Task: estimate the MACE-MPA-0 (machine-learned potential) result for tetragonal barium peroxide.
Answer: lowest zone-centre optic mode frequency (negative when imaginary) 160.5 cm⁻¹